derived from diffusion Monte Carlo on cohesion (with LDA's fixed nodes) and from the RPA on formation and cohesion (on r2SCAN's orbitals) gives C3N4 in P63/m a RPA underestimate of E_coh of 0.31 eV atom⁻¹.
derived from diffusion Monte Carlo on cohesion (with LDA's fixed nodes) and from the RPA on formation and cohesion (on r2SCAN's orbitals) gives monoclinic OSb₂Se₂ in #12 a RPA underestimate of E_coh of 0.08 eV atom⁻¹.
derived from diffusion Monte Carlo on cohesion (with LDA's fixed nodes) and from the RPA on formation and cohesion (on r2SCAN's orbitals) predicts that trigonal BaMgNa₂O₈P₂ in #147 has a RPA underestimate of E_coh of 0.26 eV atom⁻¹.
derived from diffusion Monte Carlo on cohesion (with LDA's fixed nodes) and from the RPA on formation and cohesion (on r2SCAN's orbitals) predicts that monoclinic Mg₃Se₂Te in #9 has a RPA underestimate of E_coh of 0.22 eV atom⁻¹.
derived from diffusion Monte Carlo on cohesion (with LDA's fixed nodes) and from the RPA on formation and cohesion (on r2SCAN's orbitals) gives Ca2P2S6 in P21/c a RPA underestimate of E_coh of 0.18 eV atom⁻¹.
derived from diffusion Monte Carlo on cohesion (with LDA's fixed nodes) and from the RPA on formation and cohesion (on r2SCAN's orbitals) predicts that orthorhombic Li₂S₃Si in #36 has a RPA underestimate of E_coh of 0.20 eV atom⁻¹.
derived from diffusion Monte Carlo on cohesion (with LDA's fixed nodes) and from the RPA on formation and cohesion (on r2SCAN's orbitals) gives orthorhombic O₃Se in #40 a RPA underestimate of E_coh of 0.15 eV atom⁻¹.
derived from diffusion Monte Carlo on cohesion (with LDA's fixed nodes) and from the RPA on formation and cohesion (on r2SCAN's orbitals) predicts that orthorhombic As₂CaMgSr in #36 has a RPA underestimate of E_coh of 0.16 eV atom⁻¹.
derived from diffusion Monte Carlo on cohesion (with LDA's fixed nodes) and from the RPA on formation and cohesion (on r2SCAN's orbitals) predicts that orthorhombic SeSi in #36 has a RPA underestimate of E_coh of 0.18 eV atom⁻¹.
derived from diffusion Monte Carlo on cohesion (with LDA's fixed nodes) and from the RPA on formation and cohesion (on r2SCAN's orbitals) gives chalcopyrite MgP₂Si in #122 a RPA underestimate of E_coh of 0.09 eV atom⁻¹.
derived from diffusion Monte Carlo on cohesion (with LDA's fixed nodes) and from the RPA on formation and cohesion (on r2SCAN's orbitals) gives BaSr3SbAsO in I4mm a RPA underestimate of E_coh of 0.08 eV atom⁻¹.
derived from diffusion Monte Carlo on cohesion (with LDA's fixed nodes) and from the RPA on formation and cohesion (on r2SCAN's orbitals) predicts that barite-type BaBeF₄ has a RPA underestimate of E_coh of 0.13 eV atom⁻¹.
derived from diffusion Monte Carlo on cohesion (with LDA's fixed nodes) and from the RPA on formation and cohesion (on r2SCAN's orbitals) predicts that tetragonal AlNaTe₂ in #140 has a RPA underestimate of E_coh of 0.15 eV atom⁻¹.
derived from diffusion Monte Carlo on cohesion (with LDA's fixed nodes) and from the RPA on formation and cohesion (on r2SCAN's orbitals) predicts that orthorhombic SSeSi in #46 has a RPA underestimate of E_coh of 0.21 eV atom⁻¹.
derived from diffusion Monte Carlo on cohesion (with LDA's fixed nodes) and from the RPA on formation and cohesion (on r2SCAN's orbitals) gives Na3BN2 in P21/c a RPA underestimate of E_coh of 0.15 eV atom⁻¹.
derived from diffusion Monte Carlo on cohesion (with LDA's fixed nodes) and from the RPA on formation and cohesion (on r2SCAN's orbitals) predicts that tetragonal BeMgSe₂ in #122 has a RPA underestimate of E_coh of 0.19 eV atom⁻¹.